Computed values

[r2SCAN+rVV10] PdCu2Sb2 (space group P63/mmc): theoretical density = 8.77 g/cm3, energy relative to competing phases = 50 meV per atom, cohesion energy = 3.82 eV per atom, Fermi-level density of states = 0.32 per eV per atom
[r2SCAN+rVV10] Mg2GaPN4 (space group Pmn21): theoretical density = 3.90 g/cm3, cohesion energy = 4.70 eV per atom
[r²SCAN] TlCu3Ti2S5 (space group P-6m2): theoretical density = 5.42 g/cm3, energy relative to competing phases = 165 meV per atom, cohesion energy = 4.27 eV per atom, Fermi-level density of states = 0.25 per eV per atom
[r2SCAN+U] CeMnCl3F3 (space group Cc): theoretical density = 3.31 g/cm3, energy relative to competing phases = 118 meV per atom